Compound	System	Theory	Remark	Reduction of the lattice thermal conductivity at 300 K [%]	Added thermal resistivity at 300 K [m K/kW]
beta-SiC	Mo dopant on a Si site (MoSi), neutral, 2 unpaired electrons, 1e20 defects/cm³	PBEsol (partly with r²SCAN force constants) + T-matrix and Boltzmann transport	the same calculation in r2SCAN missed its lab check; leaves out scattering by the defect's spin or reorientation; may not be converged in the phonon mesh; from a small supercell, whose images affect the defect strongly	59	2.9